Calculations on PbB2CGe [#46] (at 9 GPa) with PBEsol yield an average DOS within approximately ±0.2 eV of the Fermi level of 0.152 states/eV per atom.
With PBEsol, we obtain for TiTa2Al9 [#69] (+1% biaxial strain in the (001) plane) an average DOS within approximately ±0.4 eV of the Fermi level of 0.268 states/eV per atom, a strain energy per atom of 3.163 meV per atom and an avg. in-plane stress (+ = tension) of 3.198 GPa.
With MACE-MPA-0 (machine-learned potential), we obtain for AlRe3 [R-3m] a formation energy per atom of 0.09 eV per atom.
With PBEsol, we obtain for LiFeN [#186] (-0.75% uniaxial strain along [0001]) a cell parameter a of 2.936 Å, a c-axis lattice parameter of 8.353 Å, a mass density of 4.090 g cm⁻³, an average nearest-neighbour interatomic distance of 1.915 Å, a shortest Fe–X distance (X in the first shell) of 1.760 Å and a longest Fe bond length in the first coordination shell of 1.760 Å.